transition-state theory on ωB97M-V//r2SCAN+rVV10 predicts that bis(ethylbenzene)molybdenum adsorbed on amorphous HfO2 with 6.7 OH per nm² (1.19 nm² cell) (remark: not checked against measurements; crowded by its periodic images; one patch of a glass that a learned potential made) has a Arrhenius activation energy of molecular desorption (250 °C) of 1.42 eV, a log10 of the rate constant of molecular desorption in s⁻¹ (150 °C) of 0.9, a log10 of the rate constant of molecular desorption in s⁻¹ (250 °C) of 4.1, a log10 of the rate constant of molecular desorption in s⁻¹ (350 °C) of 6.3 and a log10 of the rate constant of molecular desorption in s⁻¹ (450 °C) of 7.9.